Formula & Symmetry & Functional & Remark & Result \\
\hline
ZnCrF$_{5}$ & P2$_{1}$/c, #14 & r2SCAN+U & - & mean Bader basin volume (Zn) 9.2 Å³; mean Bader basin volume (Cr) 7.5 Å³; mean Bader basin volume (F) 13.6 Å³ \\
Rb$_{3}$Ce(PO$_{4}$)$_{2}$ & P$\bar{3}$m1, #164 & r2SCAN+U & - & energy above hull 0.0 meV/atom; density 4.06 g/cm³ \\
KCaPmBr$_{6}$ & P$\bar{3}$1c, #163 & HSE06 hybrid DFT & 4f levels left out & computed band gap 5.5 eV \\
Mg$_{5}$ZrZn$_{6}$ & Cmmm, #65 & r2SCAN meta-GGA & - & shear modulus 30.0 GPa; Young's modulus 78.1 GPa; Poisson ratio 0.30; density 4.79 g/cm³; hydrostatic bulk modulus 65.5 GPa; universal anisotropy index 3.1 \\